DFT results

At the PBEsol level, IrAgCu2 (P4/mmm) (at 10 GPa) shows a calculated Eg of 0.0 eV.
According to WC, Mg4LaY (F-43m) (remark: without LO-TO splitting) has a highest-frequency Γ mode without LO–TO splitting of 347 1/cm.
According to HSE06+D3, ZrS3 (P21/m) (-2% uniaxial strain along [100]) (remark: without LO-TO splitting) has a highest-frequency Γ mode without LO–TO splitting of 558 1/cm. In experiments on unstrained ZrS3 (ZrSe3 type, P21/m), the highest zone-centre phonon is 530 cm⁻¹ (Ag mode, S-S pair stretch, Raman).
At the r2SCAN level, calcium ferrite-type SrIn2O4 (-1.6% biaxial strain in the (001) plane) (remark: without LO-TO splitting) shows a highest-frequency Γ mode without LO–TO splitting of 604 1/cm.